hexagonal La$_2$O$_3$ in P$\bar{3}$m1, No. 164, Sr$_\text{La}$–Hf$_\text{La}$ center, charge -2, on the O site with 4 La at 2.37 to 2.45 Å, atom: Sr with 7 O at 2.42 to 3.01 Å, part of the defect by HSE06 ΔSCF on r2SCAN geometries (remark: such values missed their lab check, which had only other elements) => ΔE$_B$(Sr 3d) relative to Sr_La (q = -1) 0.13 eV
antiferrodistortive TiSrO$_3$, Ag$_\text{Ti}$, charge -3, atom: Sr with 12 O at 2.55 to 3.04 Å, 3.3 Å from the defect by HSE06 ΔSCF on r2SCAN geometries (remark: such values missed their lab check, which had only other elements) => Sr 3d core-level shift relative to the perfect crystal 0.11 eV